Relaxed structures from a DFT study of a free-standing (001) film of 6 cation layers cut from θ (C2/m) Al2O3; indexed on a 11.8 × 2.9 × 5.6 Å cell, in-plane lattice relaxed, with areas as cut, bare

They can include metastable forms, forms that only their symmetry keeps from distorting, and reference structures, such as a clean host or a free molecule. Many lattices were held, and may come from another functional. Learned potentials proposed many of the starting structures, and made any amorphous part.

A film (12 Al and 18 O atoms), relaxed in r2SCAN+rVV10 with the lattice free:
30
Lattice="2.928 0 0 1.464 5.7717 0 0 0 30.4" pbc="T T F"
O 2.929 1.463 6.999
Al 1.465 1.069 7.693
O 2.929 5.055 8.217
Al 1.465 4.222 8.993
O 1.465 2.305 9.239
O 2.929 4.051 10.348
Al 2.929 2.262 10.596
O 2.929 0.424 10.782
Al 2.929 5.449 11.391
O 1.465 2.358 11.816
O 2.929 5.019 13.079
Al 1.465 2.197 13.543
O 2.929 1.308 13.899
Al 1.465 5.286 14.234
O 1.465 3.481 14.803
O 2.929 5.421 15.597
Al 2.929 3.616 16.166
O 2.929 1.822 16.501
Al 1.465 0.933 16.857
O 1.465 3.883 17.321
O 1.465 0.771 18.583
Al 1.465 3.453 19.009
O 2.929 2.706 19.618
Al 2.929 0.868 19.804
O 1.465 4.851 20.052
O 1.465 0.826 21.16
Al 2.929 4.681 21.407
O 1.465 3.847 22.184
Al 1.465 2.061 22.707
O 2.929 1.667 23.401
